Calculated properties

tetragonal IrTa (space group #141), (001) face, 10.4 Å thick film | DFT-HSE06 | electron work function 4.4 eV
hexagonal SnZr₄C₂Se (space group #187), (112̄0) face, 6.8 Å thick film | DFT-PBEsol | electron work function 3.4 eV